Calculated properties

Calculations on the TS1 structure for attack of HBr on Zn(OH)(H2O)2-SeH (a molecular model of ZnSe) leading to Zn–Se cleavage in water (3 further explicit waters, etchant at 1 mol/L, its parts already together, a path on which the metal first binds the new group; at this point: Zn-Br forms) with ωB97M-V/SMD//B3LYP-D4 yield a Wiberg bond index of the Zn–Se bond to the leaving group of 0.41, an intrinsic atomic orbital (IAO) charge on the Zn center of 1.44 e, an IAO-derived partial atomic charge on the Se being displaced of -0.78 e and a Wiberg bond index (WBI) for the incipient Zn–Br bond of 0.06.